Task: estimate the PBE0-D3(BJ)//ωB97X-D3(BJ) result for the gas-phase dissociative ionization e⁻ + Si(OMe)3(OEt) → Si(OMe)3⁺ + OEt + 2 e⁻ (remark: not checked against measurements; a structure keeps a stray imaginary mode).
Answer: thermochemical threshold energy at 0 K 11.17 eV

Task: estimate the r²SCAN+rVV10 result for the removal of one surface atom as Mo(g) on initially clean Mo(110) after adsorption of 4.8 F atoms per nm² (0.84 nm² cell) (remark: not checked against measurements; an upper bound).
Answer: removal energy (at the easiest site found, with any ligands taken from the surface) 6.16 eV

Task: estimate the ωB97M-V/SMD//B3LYP-D4 result for the second transition state in the aqueous oxidation of the Ge-Ge bond of Ge(GeH3)F2-GeH3 (a cluster model of germanium) by HO2⁻ (3 further explicit waters, etchant at 1 mol/L, multistep oxidation; at this point: Ge-O forms, Ge-Ge breaks, O-O breaks and H transfer) (remark: probably too high, as this functional overestimates saddles with a long O-O bond).
Answer: Ge-Ge Wiberg bond order (bond to the leaving group) 0.60, intrinsic atomic orbital charge on the central Ge 1.16 e and intrinsic atomic orbital charge on the leaving Ge 0.24 e

Q: What does transition-state theory on optB88-vdW//r²SCAN+rVV10 give for tetrakis(dimethylamido)zirconium adsorbed on a full inhibitor layer of acetylacetone (enol) (bound by Hacac → C5H7O2* + ½ H2; 2.7 per nm²) on bare W(110) (1.48 nm² cell) (remark: not checked against measurements; with estimated vibrations)?
A: The Arrhenius activation energy of molecular desorption (250 °C) is 0.83 eV, the log10 of the rate constant of molecular desorption in s⁻¹ (150 °C) is 9.1, the log10 of the rate constant of molecular desorption in s⁻¹ (250 °C) is 11.0 and the log10 of the rate constant of molecular desorption in s⁻¹ (350 °C) is 12.3.

Q: What does HSE06 ΔSCF on r²SCAN+rVV10 geometries give for an N atom (in C6H18HfN3; bonded to 2 C and Hf; one of 3 alike) of the adsorbed product of the step O-H* + Hf(NMe2)4 → O-Hf(NMe2)3* + HNMe2 on Ge(100)-(2×1):H,OH with one of each on every dimer and all OH along the same edge of the row (coverage 0.78 per nm²) (remark: not checked against measurements; the product may have lower forms)?
A: The core-level N 1s binding-energy shift (relative to N bonded to 2 C and Hf in gaseous Hf(NMe2)4) is -0.39 eV.

Q: What does r2SCAN give for an In atom (bonded to 6 O at 2.08 to 2.32 Å) in amorphous InGaZnO4 of low density (4.75 g/cm³) (defect-free, quenched sample 8) (remark: such values missed their lab check, which had only other elements; a learned potential made the glass)?
A: The quadrupole coupling C_Q of ¹¹⁵In is 176 MHz and the field-gradient asymmetry η is 0.20.

Task: estimate the PBE0-D3(BJ) on r²SCAN+rVV10 geometries result for one Xe atom in hydrogenated amorphous silicon-carbon alloy (a-SiC:H) with 42 at.% H (model composition Si40C44H60) (at one cell's bottleneck, centred 1.59 Å from the nearest atom of the undisturbed glass, closest contact Xe to H 2.15 Å) (remark: not checked against measurements; the glass is a bond-switching model).
Answer: barrier to permeation (highest point of the easiest path through the glass, relative to the free gas) 2.56 eV and barrier to diffusion (highest point of the easiest path through the glass, relative to the lowest site) 2.18 eV

Task: estimate the PBE0-D3(BJ) result for the gas-phase reaction GaHMe2 → GaHMe + Me.
Answer: Ga-C distance to the leaving ligand in the reactant 1.959 Å, total Wiberg-Mayer bond order to the leaving ligand 0.90, relaxed force constant of the bond that breaks 232 N/m, Bader charge on the leaving ligand in the reactant -0.43 e and electronic dissociation energy to unrelaxed fragments 359 kJ/mol

Task: estimate the HISS result for interstitial H near the interface of SiO2 with the ±c faces of 4H-SiC (1.0 Å into the 4H-SiC from interface 1, the Si face, (0001), of 4H-SiC against SiO2, bonded to 1 C + 1 Si at charge +1, bonded to 3 Si at charge -1, Fermi level at the VBM of 4H-SiC, against H2 molecules) (remark: one site in one model; not checked against measurements).
Answer: formation energy (charge +1) -0.01 eV and formation energy (charge 0) 2.87 eV

Q: What does optB88-vdW//rev-vdW-DF2 give for the reaction Ir(EtCp)(chd)(g) → Ir(s) + 35/4 C(s) + 17/4 CH4(g) (chd: 1,3-cyclohexadiene) (remark: this method missed its lab check, putting depositions too far uphill)?
A: The electronic reaction energy is -5.77 eV, the reaction free energy with each gas at 1 bar (200 °C) is -7.94 eV, the reaction free energy with each gas at 1 bar (300 °C) is -8.34 eV and the reaction free energy with each gas at 1 bar (400 °C) is -8.73 eV.

Task: estimate the HSE06-D3(BJ)//r²SCAN+rVV10 result for the reaction Co* + 2 Cl* + CO(g) → CoCl2(CO)(g) at the added Co atom (originally bonded to 4 Cl) on CoCl2(10-14) carrying one additional CoCl2 formula unit (1.49 nm² cell) (remark: not checked against measurements; another spin state is close in energy).
Answer: overall reaction energy per atom removed 1.35 eV

Q: What does LDA on r²SCAN+rVV10 geometries give for a free-standing (001) film of 2 cation layers cut from polar orthorhombic (Pca21) HfO2 (polar axis c, with 2 × (O replaced by 2 F) on each face per 26 Å² cell, faces named by its polarization as cut) (remark: not checked against measurements)?
A: The energy of the crystal that it was cut from relative to the bulk monoclinic (P21/c) phase is 48.6 meV per cation.

Q: What does HSE06-D3(BJ)//r²SCAN+rVV10 give for the reaction Hf(NMe2)4 → Hf(NMe2)3* + NMe2* (dissociative adsorption) on monolayer h-BN (1.35 nm² cell)?
A: The theoretical gap of the thin slab with its surface states (before the step) is 6.08 eV, the highest occupied level of the slab (before the step, relative to vacuum) is -7.00 eV and the lowest unoccupied level of the slab (before the step, relative to vacuum) is -0.92 eV.

Q: What does RPBE//r²SCAN+rVV10 give for the etch step (*O)2SiF2 + PF5(g) → (*O)SiF3 + *OPF4 (PF5 breaking the Si-O back bond; once the site has reacted with 1 HF) on α-cristobalite SiO2(101) surface with 4.9 single silanols/nm² (1.63 nm² cell) (remark: not checked against measurements)?
A: The adsorption energy before reaction (negative if bound) is 0.20 eV, the reaction energy (from the separated reactants to the product) is 1.51 eV and the reaction energy (from the separated reactants to the product, at the best site found) is 1.35 eV.

Q: What does rev-vdW-DF2 give for the band of the O-H stretch of hydrogen-bonded OH bonded to two Al and Hf (2 modes per cell) at the reacting site before the step O-HfCl3* + H2O → O-HfCl2(OH)* + HCl (earlier: HfCl4 binds at O-H and loses Cl as HCl) on hydroxylated α-Al2O3(0001) (15.3 bridging OH/nm²) (1.4 nm² cell) (remark: such values missed their lab check in r2SCAN+rVV10)?
A: The harmonic wavenumber (intensity-weighted mean) is 3209 cm-1.

Task: estimate the PBE0-D3(BJ)//ωB97X-D3(BJ) result for the IrClF5···AlCl2F product complex formed by gas-phase ligand exchange between IrF6 and AlCl3 (quartet) (remark: not checked against measurements; strong spin-orbit coupling is left out).
Answer: enthalpy at 298 K relative to the separated reactants -163.3 kJ/mol

Task: estimate the ωB97M-V without VV10//ωB97X-D3(BJ) result for gaseous GaCl2(AsH3) (name: (arsine)dichlorogallium) (remark: not checked against measurements).
Answer: mean static electronic polarizability 14.7 Å³

Q: What does ωB97X-D3(BJ) give for the activated complex of the gas-phase reaction in which Si2H6 silylates Ga(CH3)3 to yield Ga(SiH3)(CH3)2 and SiH3CH3 (singlet path)?
A: The Ga-C distance (breaking bond) is 2.17 Å, the Ga-C Mayer bond order (breaking bond) is 0.49, the Si-Si distance (breaking bond) is 2.67 Å, the Si-Si Mayer bond order (breaking bond) is 0.52, the Ga-Si distance (forming bond) is 2.48 Å and the Ga-Si Mayer bond order (forming bond) is 0.48.

Task: estimate the HSE06 result for a Si dangling bond (backed by three Si) near the interface of ZrO2/SiO2 on Si(001) (0.7 Å into the Si from interface 4, the lower (001) face of Si against SiO2) (remark: one site in one model; this method missed its lab check).
Answer: isotropic Si-29 hyperfine coupling of the atom with the most spin (charge state 0) -262.2 MHz

Task: estimate the ωB97X-D3(BJ) result for gaseous WCl2Br3 (name: tribromodichlorotungsten).
Answer: smallest Br-W-Cl angle 88 degrees, largest Br-W-Cl angle 175 degrees and Cl-W-Cl angle 93 degrees

Task: estimate the RPBE-D3//r²SCAN+rVV10 result for acetylacetone (enol) adsorbed on hydroxylated anatase TiO2(001), with 4.7 terminal OH per nm² (coverage 0.78 per nm², intact) (remark: not checked against measurements; the real surface's reconstruction is left out).
Answer: adsorption energy (negative if bound) -0.76 eV

Task: estimate the PBE0-D3(BJ)//ωB97X-D3(BJ) result for the gas-phase dissociative electron attachment e⁻ + RuCpMe(CO) → RuMe(CO) + Cp⁻ (remark: not checked against measurements).
Answer: thermochemical threshold energy at 0 K 1.91 eV

Q: What does transition-state theory on rev-vdW-DF2//r²SCAN+rVV10 (no better than guessing on published processes) give for the initial uptake of HfCl4 after the inhibitor 1,3-dimethylimidazol-2-ylidene (100 Pa; a full layer wherever it stays) on clean tungsten (110) versus OH-terminated amorphous SiO2 (4.1 OH/nm²) (precursor at 10 Pa) (remark: this method missed its lab check on sticking probabilities; first steps on ideal surfaces, not a film's selectivity; one patch of a glass that a learned potential made; the limits are for a further step that takes 1 s or no time; the slab has a lower form; this approach missed its lab check on selectivity; uptake on SiO2 may be too high; uptake on W(110) is rough)?
A: The lower limit of log10 of the uptake rate on W(110) over that on SiO2 (150 °C) is -16.3, the lower limit of log10 of the uptake rate on W(110) over that on SiO2 (250 °C) is -16.6, the lower limit of log10 of the uptake rate on W(110) over that on SiO2 (350 °C) is -15.8, the upper limit of log10 of the uptake rate on W(110) over that on SiO2 (150 °C) is -7.5, the upper limit of log10 of the uptake rate on W(110) over that on SiO2 (250 °C) is -7.0 and the upper limit of log10 of the uptake rate on W(110) over that on SiO2 (350 °C) is -5.5.

Task: estimate the PBE0-D3(BJ) result for the gas-phase reaction GaF3(C2H4) → GaF3 + C2H4.
Answer: Ga-C distance to the leaving ligand in the reactant 2.474 Å, total Wiberg-Mayer bond order to the leaving ligand 0.33, Bader charge on the leaving ligand in the reactant 0.16 e and electronic dissociation energy to unrelaxed fragments 95 kJ/mol

Task: estimate the transition-state theory on optB88-vdW//r²SCAN+rVV10 result for the reaction Ru(EtCp)(dmpd) → C14H19Ru* + H* (by C-H scission, with the H going to the surface's N; Ru(EtCp)(dmpd) = (2,4-dimethylpentadienyl)(ethylcyclopentadienyl)ruthenium) on clean TiN(100) (1.16 nm² cell, gas at 10 Pa) (remark: r2SCAN+rVV10 missed its lab check on sticking probabilities; the product can fall back, so it assumes a further step that takes 1 s; with estimated vibrations).
Answer: log10 of the net rate per site in s⁻¹, ignoring competing reactions (150 °C) -10.3, log10 of the net rate per site in s⁻¹, ignoring competing reactions (250 °C) -10.9, log10 of the net rate per site in s⁻¹, ignoring competing reactions (350 °C) -11.3 and log10 of the net rate per site in s⁻¹, ignoring competing reactions (450 °C) -11.6

Task: estimate the ωB97M-V//ωB97X-D3(BJ) result for gaseous Ir(PF3)4 (name: tetrakis(trifluorophosphine)iridium).
Answer: change in the cation's energy on relaxing from the neutral's geometry -1.25 eV and change in the anion's energy on relaxing from the neutral's geometry -1.08 eV

Q: What does ωB97M-V//ωB97X-D3(BJ) give for the gas-phase dissociation AsH2(OiPr)⁺ → AsH(OiPr)⁺ + H (remark: not checked against measurements; the ion is at best metastable)?
A: The dissociation energy at 0 K is 1.68 eV.

Q: What does rev-vdW-DF2 give for CH3CH(CH3)OH adsorbed on Cu(111) (remark: this method missed its lab check on binding energies)?
A: The harmonic free energy of adsorption at 10 Pa (200 °C) is 0.66 eV, the harmonic free energy of adsorption at 10 Pa (300 °C) is 0.89 eV and the harmonic free energy of adsorption at 10 Pa (400 °C) is 1.13 eV.

Task: estimate the PBE0-D3(BJ) result for the gas-phase reaction CuCp → Cu + Cp.
Answer: Cu-C distance to the leaving ligand in the reactant 2.158 Å, total Wiberg-Mayer bond order to the leaving ligand 0.66, Bader charge on the leaving ligand in the reactant -0.54 e and electronic dissociation energy to unrelaxed fragments 238 kJ/mol

Task: estimate the transition-state theory on HSE06-D3(BJ)//r²SCAN+rVV10 result for (ethylcyclopentadienyl)(pyrrolyl)ruthenium adsorbed on amorphous Si3N4 surface with 4.3 NH2 nm⁻² and 4.3 NH nm⁻² (1.16 nm² cell, gas at 10 Pa) (remark: not checked against measurements; one patch of a glass that a learned potential made; the slab has a lower form).
Answer: log10 of the equilibrium fractional coverage by the intact molecule, ignoring reactions (250 °C) -4.8

Task: estimate the harmonic transition-state theory on rev-vdW-DF2 result for the reaction Ru(C2H5)Cp(CO)2* → Ru(C2H5)Cp(CO)* + CO* on Ru(10-11) (remark: this method missed its lab check on barriers; a bond is so stretched that an adsorbate may be little more than its pieces; the saddle is mainly another motion than the bond's breaking).
Answer: log10 of the backward rate constant in s⁻¹ (300 °C, per site at unit coverages) -3.9

Q: What does r2SCAN give for H interstitial in amorphous In-Ga-Zn-O (In:Ga:Zn = 2:2:1) (charge +1, as a hydroxyl whose O is bonded to Zn at 2.09 Å, In at 2.16 Å, Zn at 2.18 Å, with the next O 2.03 Å from H) (remark: a learned potential made the glass; this method's wavenumbers just missed their lab check)?
A: The harmonic O-H stretch wavenumber is 3510 cm-1, the O-H bond length is 0.977 Å and the Bader charge of H is 0.58 e.